- H6K4Te3Zn4 (Cmc21): r2SCAN+rVV10 net magnetization 0.00 μB/atom